Calculated properties

Within r2SCAN+rVV10//rev-vdW-DF2, TiCl3 adsorbed on Al-terminated γ-TiAl(110) (remark: the same calculation in rev-vdW-DF2 missed its lab check on binding energies; the energy of spin polarization is rev-vdW-DF2's; the slab's lower magnetic state isn't used) is found to have a ΔG of adsorption at 200 °C and a pressure of 10 Pa, harmonic adsorbate model of -1.34 eV, a ΔG of adsorption at 300 °C and a pressure of 10 Pa, harmonic adsorbate model of -1.07 eV and a ΔG of adsorption at 400 °C and a pressure of 10 Pa, harmonic adsorbate model of -0.80 eV.
Al(C2H5)2Cl adsorbed on the Al-terminated Al3Ti(110) surface was studied in r2SCAN+rVV10//rev-vdW-DF2 (remark: the same calculation in rev-vdW-DF2 missed its lab check on binding energies; some starts fell apart, so it may be short-lived), where its ΔG of adsorption at 200 °C and a pressure of 10 Pa, harmonic adsorbate model equals 0.02 eV, its ΔG of adsorption at 300 °C and a pressure of 10 Pa, harmonic adsorbate model equals 0.29 eV and its ΔG of adsorption at 400 °C and a pressure of 10 Pa, harmonic adsorbate model equals 0.56 eV.